First-principles data

compound; symmetry; functional; remark; mixing energy relative to MoNbS2Se2 and WNbS2Se2 in the P-6m2 structure [meV/atom]
MoNb2S4Se4W; Pmm2; DFT (r2SCAN); doubtful: it includes the strain energy of another functional's geometry; -1.487